First-principles data

## alpha-quartz O2Si, Si-site B, lowest-energy configuration for each charge state
HSE06 results
remark: the supercell may bias an open shell's anisotropy; not checked against measurements
slope of the defect formation energy versus biaxial strain in the (001) plane (tensile positive) for charge state 0: 22 meV/%
rate of change of the formation energy with uniaxial-stress tensile strain along [100], q = 0, lowest value over orientations: -8 meV/%
dE_f/dε for uniaxial stress ∥ [100] (ε > 0 in tension, q = 0, max. over orientations): 40 meV/%

## isolated Pd⁰–Tl⁰ atom pair, lowest state identified, spin-unrestricted SCF
scalar-relativistic r2SCAN results
expectation value of the total spin-squared operator S² at r = 0.4 Å: 0.76
expectation value of the total spin-squared operator S² at r = 0.45 Å: 0.76
expectation value of the total spin-squared operator S² at r = 0.5 Å: 1.76
expectation value of the total spin-squared operator S² at r = 0.6 Å: 0.75
expectation value of the total spin-squared operator S² at r = 0.7 Å: 0.76
expectation value of the total spin-squared operator S² at r = 0.8 Å: 0.76

## gaseous TiMe4⁺, doublet, rearranged, cation of: tetramethyltitanium
ωB97X-D3(BJ) results
ZPE: 3.936 eV

## alpha-Ga2O3, interstitial Co atom
r2SCAN results
remark: this charge state isn't settled
closest cobalt–oxygen distance, charge state +2: 2.03 Å

## AlH(CH3)2Br adsorbed on Al-terminated Al3Ta(110)
rev-vdW-DF2 results
net Bader charge of the adsorbate: -0.87 e
ΔΦ (after minus before adsorption) at one adsorbate per 1.4 nm²: 0.28 eV
highest unscaled harmonic adsorbate frequency ω_max: 3011 cm⁻¹

## OH⁻ attack on the germanium model cluster GeH(GeH3)(OH)-H in water with cleavage of the Ge–H bond, 1 M etchant, 3 more waters treated explicitly, associative channel
B3LYP-D4/C-PCM results
remark: this method missed its lab check; ωB97M-V's barriers for Ge and SiGe are far above those from measured etch rates
ΔG(lower → upper point) at T = 25 °C using the barrier-determining pair from ωB97M-V: 127.8 kJ mol⁻¹

## amorphous InGaZnO_x (In/Ga/Zn molar ratio 2/1/1), In atom (bonded to 6 O at 2.13 to 2.34 Å), defect-free, melt-quenched sample 3
LAK on r2SCAN geometries results
remark: such values missed their lab check, which had only other elements; a learned potential made the glass
¹¹⁵In nuclear quadrupole coupling constant (C_Q): 195 MHz

## Rh(211) surface with a 2,4-pentanedionate adlayer, 1.78 nm² cell, acac: acetylacetonate
rev-vdW-DF2 results
remark: not checked against measurements
average formation energy per adsorbate at a coverage of 0.6 nm⁻², relative to gas-phase CH4, H2O and H2: 3.63 eV
average formation energy per adsorbate at a coverage of 1.1 nm⁻², relative to gas-phase CH4, H2O and H2: 3.60 eV
average formation energy per adsorbate at a coverage of 1.7 nm⁻², relative to gas-phase CH4, H2O and H2: 3.64 eV
average formation energy per adsorbate at a coverage of 2.2 nm⁻², relative to gas-phase CH4, H2O and H2: 3.64 eV
average formation energy per adsorbate at a coverage of 2.8 nm⁻², relative to gas-phase CH4, H2O and H2: 4.02 eV
average formation energy per adsorbate at a coverage of 3.4 nm⁻², relative to gas-phase CH4, H2O and H2: 4.33 eV

## isolated B⁰–Na⁰ atom pair, lowest state found, E(AB) − E(A) − E(B)
scalar-relativistic LDA results
remark: not checked against measurements
pair potential V(r) at r = 0.25 Å: 881.2 eV
pair potential V(r) at r = 0.3 Å: 623.5 eV
pair potential V(r) at r = 0.35 Å: 451.2 eV
pair potential V(r) at r = 0.4 Å: 328.5 eV
pair potential V(r) at r = 0.45 Å: 240.5 eV
pair potential V(r) at r = 0.5 Å: 177.4 eV

## low-density amorphous InGaZnO4 (5.24 g/cm³), O atom (neighbours Ga at 1.89 Å (which has 4 O), Ga at 1.91 Å (5 O), Zn at 2.04 Å (4 O), In at 2.42 Å (5 O)), defect-free, melt-quenched sample 2
r2SCAN results
remark: not checked against measurements; a learned potential made the glass
initial-state O 1s binding energy relative to the average for oxygen in the defect-free film: 0.70 eV

## 4H-CSi, complex of C-site P and an interstitial F atom, 4H polytype, charge 0, on the C site with 4 Si at 1.88 to 1.90 Å, atom: Si with 3 C at 1.87 to 1.90 Å, 1 F at 2.01 Å and 1 P at 2.18 Å, 2.0 Å from the defect
HSE06 ΔSCF on r2SCAN geometries results
remark: such values missed their lab check; the frozen core may make Si's shifts 10 to 20% too large
Si 2p core-level shift relative to the same site in the perfect crystal: 0.03 eV
ΔE_B(Si 2p) relative to the perfect-crystal Si site average: 0.05 eV

## reaction VOCl(g) + e⁻ → VO(g) + Cl⁻(g)
B2GP-PLYP-D3(BJ)//ωB97X-D3(BJ) results
remark: not checked against measurements
thermodynamic energy threshold E_thr at 0 K: 0.92 eV

## β-Si3N4(0001) with 6.0 NH2 and 6.0 NH per nm², band of the symmetric N-H stretch of hydrogen-bonded NH2 bonded to Si (the lower in wavenumber of 2 such; 2 modes per cell) at the reacting site after the step N-MoF5* + NH3 → N-MoF4(NH2)* + HF (earlier: MoF6 binds at N-H and loses F as HF; one surface proton had also moved), 1.5 nm² cell
r2SCAN+rVV10 results
remark: the product may have lower forms
avg. bond length (stretching bonds): 1.014 Å
axial component of the bond's Cartesian interatomic force constant: 40.7 eV/Å²
hydrogen-bond length from H to F or N: 2.17 Å

## a free-standing (001) film of 10 cation layers cut from rutile (P42/mnm) TiO2, 2×2 cell, with 12 H2O taken up on each face per 84 Å² cell
r2SCAN on r2SCAN+rVV10 geometries results
remark: not checked against measurements; these methods wrongly put other TiO2 phases below rutile
formation energy from bulk rutile (P42/mnm) and free H2O molecules at 0 K: -199.8 meV per cation

## an isolated pair of neutral V and Re atoms, lowest electronic state found, relative to the separate atoms
scalar-relativistic Hartree-Fock results
remark: not checked against measurements; lacks spin-orbit coupling, which matters here
pair potential V(r) at r = 1 Å: 130.7 eV
pair potential V(r) at r = 1.1 Å: 78.98 eV
pair potential V(r) at r = 1.2 Å: 48.06 eV
pair potential V(r) at r = 1.3 Å: 29.67 eV
pair potential V(r) at r = 1.4 Å: 19.04 eV
pair potential V(r) at r = 1.5 Å: 12.80 eV

## an isolated pair of neutral V and Co atoms, lowest electronic state found, relative to the separate atoms
scalar-relativistic ωB97M-V results
remark: not checked against measurements
pair potential V(r) at r = 0.2 Å: 11397.0 eV
pair potential V(r) at r = 0.25 Å: 6922.0 eV
pair potential V(r) at r = 0.3 Å: 4431.7 eV
pair potential V(r) at r = 0.35 Å: 2992.0 eV
pair potential V(r) at r = 0.4 Å: 2115.7 eV
pair potential V(r) at r = 0.45 Å: 1535.4 eV

## bare (100) face of TiN, reaction Hf(NMe2)4 → C8H23HfN4* + H* (by C-H scission, on the surface's metal atoms; Hf(NMe2)4 = tetrakis(dimethylamido)hafnium) at a full inhibitor layer of butylphosphonic acid (bound by BuPO3H2 → PC4H10O3* + ½ H2; 5.6 per nm²), A = 1.78 nm², P = 10 Pa
transition-state theory on r2SCAN+rVV10 results
remark: not checked against measurements; a surface atom is drawn up, over an unknown barrier; from a constrained structure, not a true saddle; its electronic state is in doubt; with estimated vibrations
log₁₀ of the Arrhenius prefactor for the surface reaction starting from the adsorbed state, in s⁻¹, at 250 °C: 7.8
log10(k/s⁻¹) from the adsorbed state at 250 °C: -81.0

## wz-ZnO with a cation-site Be concentration of 25%, (0001) film, equibiaxial strain +1%, one SQS realization, cell contents Zn36Be12O48
LDA results
remark: not checked against measurements
open-circuit longitudinal sound velocity along the c axis: 6.99 km/s

## wurtzite AlN with 4.17% Zn and 4.17% Hf on the cation sublattice, zero stress, single Al44Zn2Hf2N48 SQS, homogeneous polarization switching via the nonpolar h-BN-like phase
PBEsol results
remark: not checked against measurements
energy barrier for polarization reversal: 176.1 meV per formula unit
ΔE between final and initial polarization states, E_final − E_initial, with dopants kept on their original sites: 2.9 meV per formula unit
P_sp (half the switching charge along c): 130.5 μC cm⁻²

## CH2N* → HCN* + H* step on the Ni-terminated δ-Ni2Si(100) slab (axes b < a < c)
r2SCAN+rVV10//rev-vdW-DF2 results
remark: the same calculation in rev-vdW-DF2 missed its lab check
barrier height from the adsorbed reactant to the transition state: 0.70 eV

## (2×1)-reconstructed Si(100) carrying one F on every dimer atom, etch step (*Si)SiF3 + H(g) → *Si• + SiHF3(g) (H• breaking the last Si-Si back bond; once the site has reacted with 2 F2), 1.18 nm² slab cell
HSE06-D3(BJ)//r2SCAN+rVV10 with a CCSD(T) cluster correction results
remark: not checked against measurements
adsorption energy E_ads prior to reaction, with negative values for exothermic adsorption: -0.01 eV
ΔE_r from isolated reactants to desorbed products: -1.80 eV
ΔE from separated reactants to adsorbed products, prior to desorption: -2.21 eV
desorption energy of the product molecule: 0.41 eV

## substitutional Ru at the Ni site 0.3 Å below the Ni/Si-terminated NiSi(111) surface, axis convention b < a < c
rev-vdW-DF2 results
remark: this method missed its lab check on pure metals
substitution energy ΔE_sub (Ru source: solid Ru, Ni sink: bulk ferromagnetic Ni): 0.05 eV
energy change on moving the impurity to this site from an equivalent site 4.0 Å below the surface: -0.07 eV

## AlCo in Pm-3m, cubic, randomly located cobalt vacancy defects (V_Co), mean over directions with stationary atoms, defect-to-lattice-site ratio 2.8:100, or 6% of the cobalt positions
r2SCAN + Kubo-Greenwood on PBEsol geometries results
remark: not checked against measurements; over 15% unsure, as the sampled cells differ; the extrapolation to zero broadening is over 20% unsure
residual (zero-temperature) resistivity: 54.0 μΩ·cm
ratio of residual resistivity ρ_0 to defect content: 19 μΩ cm per % of sites

## WSi2, step along [001] on the (110) surface, C11b structure, unreconstructed, one layer high, from the vicinal (530) surface with terraces 9.1 Å wide
RPBE on rescaled PBEsol geometries results
remark: such dipoles came out smaller than the few measured ones
electric dipole moment of one repeat length of step (positive for work function change ΔΦ < 0): -0.527 D

## ferroelectric orthorhombic HfO2, complex of O-site C and O-site F, lowest-energy configuration for each charge state
HSE06 results
remark: unreliable, as a carrier is only weakly bound; not checked against measurements
lowest diagonal component of the elastic dipole tensor in its principal axes, for charge state -3 and a Fermi level at the valence band edge (positive if it swells the crystal): 5.4 eV
intermediate principal double-force moment of the defect (elastic dipole, positive = expansive), charge -3, Fermi level at the top of the valence band: 19.7 eV
largest principal elastic dipole component, q = -3, Fermi level referenced to and set at the VBM (positive sign for lattice dilation): 28.4 eV

## polar orthorhombic (Pca21) HfO2 with Gd on 6.25% of the cation sites and compensating vacancies on 1.56% of the O sites, (111) film, equibiaxial strain -2%, one SQS realization, cell contents Hf30Gd2O63
PBEsol results
remark: not checked against measurements
average low-frequency dielectric constant at constant strain: 21.6
static dielectric constant perpendicular to the film plane at constant strain: 22.7
one third of the trace of the optical dielectric tensor: 5.10
static dielectric constant along the long a axis at fixed strain: 19.1
ε_b at fixed strain (static): 23.1
clamped static relative permittivity along the polar axis c: 22.6

## AlCTi2 in P63/mmc, hexagonal, Al-site Ru
r2SCAN results
remark: not checked against measurements
defect formation energy of dissolved Ru, chemical potentials fixed by bulk Ru and bulk Al: 1.34 eV

## the reaction 6 Al(CH3CH(CH2)CH3)3(g) + Ti(N(CH3)2)2Cl2(g) → TiAl2(s) + 2 Al(CH3CH(CH2)CH3)2(N(CH3)2)(g) + 2 Al(CH3CH(CH2)CH3)2Cl(g) + 5 CH3CH(CH3)CH3(g) + 5 CH3C(CH2)CH3(g)
ωB97M(2) with measured sublimation enthalpies and rev-vdW-DF2's formation energy of the solid results
remark: the same calculation in ωB97M-V missed its lab check
ΔH_r at 298 K: -0.93 eV

## gaseous Zr(NH2)(NMe2)2⁻, singlet, anion of: amidobis(dimethylamido)zirconium
r2SCAN-D4//ωB97X-D3(BJ) results
ΔE(singlet → triplet) excluding zero-point energy: 0.37 eV

## gas-phase dissociative ionization e⁻ + RuEt(CO)2 → Ru(CO)2 + C2H5⁺ + 2 e⁻
r2SCAN-D4//ωB97X-D3(BJ) results
remark: not checked against measurements
thermodynamic energy threshold E_thr at 0 K: 10.74 eV

## wurtzite Al0.75Sc0.25N with Ga on 16.7% of the cation sites, (0001) film at +3% biaxial strain, one quasi-random Al28Sc12Ga8N48 cell
r2SCAN results
remark: the same calculation in r2SCAN+rVV10 missed its lab check
square of the thickness-mode electromechanical coupling factor k_t: 24.4 %

## wz-ZnO with a cation-site Be concentration of 25%, fully relaxed, single Zn36Be12O48 SQS, single domain
r2SCAN+rVV10 results
remark: functionals disagree widely
clamped-ion piezoelectric constant e33: -0.65 C m⁻²
e33^int: 1.78 C m⁻²